Simulation summary

We ran r²SCAN on a (311)-oriented AgZrSc2 surface (space group Fm-3m, no. 225) and found that its surface energy is 1.30 J/m2.